Simulation summary

Calculations on Ag→Al substitution (Ag in place of Al) at the Σ3 (111)[1-10] symmetric tilt GB in CsCl-structure RuAl (area per solute atom of 0.62 nm²) with PBEsol (remark: not checked against measurements) yield a lowest segregation energy, referenced to a substitutional site in bulk RuAl (negative values favour segregation) of -1.14 eV.
Calculations on Ta substituting for Al at the coincidence interface of RuAl(110) with Ti-terminated TiN(111) (one solute atom per 1.64 nm², matched at 13:21 surface cells, rotated by 11.3°, TiN strained by 1.7% and -1.2%) with RPBE (remark: not checked against measurements; an idealized interface, with no sites tried inside the TiN) yield a lowest segregation energy, referenced to a substitutional site in bulk RuAl (negative values favour segregation) of 0.03 eV.